compound	space group	system	method	remark	result
ordered BeSn0.5Si0.5As2	I-4, #82	-0.8% biaxial strain in the (110) plane	HISS	-	computed E_g^dir 1.827 eV; elastic strain energy 1.536 meV/atom; half-trace of the in-plane stress tensor (compression negative) -1.539 GPa
ordered Sn0.125Ge0.625Si0.25	I-4, #82	-	HISS	-	computed E_g^dir 1.260 eV
ordered AlAs0.5Sb0.5	P3m1, #156	-	PBEsol+D3	-	computed E_g^dir 0.333 eV
MgP2	Pna2_1, #33	on the lattice of HgP2	DFT-HSE06	-	computed E_g^dir 2.387 eV
AgTlSSe	I2_12_12_1, #24	-	mBJ	doubtful: the gap is so narrow that the bands may be crossed or inverted	computed E_g^dir 0.137 eV
ordered PbCdS1.5Te0.5	Pm, #6	+3% uniaxial strain along [010]	HISS	-	computed E_g^dir 2.471 eV; elastic strain energy 3.141 meV/atom; applied uniaxial stress (σ > 0 for tension) 1.097 GPa
GeSi5	Imm2, #44	-	SOGGA11-X	-	computed E_g^dir 3.443 eV
Ba4PBiO	I4mm, #107	-	r2SCAN0	-	computed E_g^dir 2.029 eV
Li2BaSnO4	I-42m, #121	-	DD-r2SCANH	-	computed E_g^dir 5.771 eV
Ba2Nb2O7	C2/m, #12	+3% uniaxial strain along [010], other dimensions held	evGW0@r2SCAN	-	computed E_g^dir 5.959 eV
InAl3N4	Amm2	-0.8% uniaxial strain along [100]	DFT-r2SCAN	-	computed E_g^dir 2.414 eV
Sc4GaAlN6	Amm2	-	DFT-HSE06	-	computed E_g^dir 1.717 eV
ordered In0.75Al0.25As	P3m1, #156	+1.5% biaxial strain in the (0001) plane, other dimensions held	DD-RSH-CAM	-	computed E_g^dir 0.694 eV
β-TeO3	-	-	SOGGA11-X	-	computed E_g^dir 5.157 eV
PtSO4	I-4	-	SCAN	-	computed E_g^dir 2.270 eV
MgZrO3	R-3, #148	on the lattice of MgTiO3	AM05	-	computed E_g^dir 4.585 eV